First-principles data

We ran HSE06 on neutral antisite vanadium on the Nb sublattice in Nb1 Ti1 V4 (space group F-43m) (24-atom cell) and found that its density of states within about 0.4 eV of the Fermi level is 1.378 states/eV per atom. We ran HSE06 on a neutral vacant Ti site (VTi) in In1 Ir2 Ti1 (space group P4/mmm) (32-atom cell) and found that its density of states within about 0.4 eV of the Fermi level is 0.278 states/eV per atom.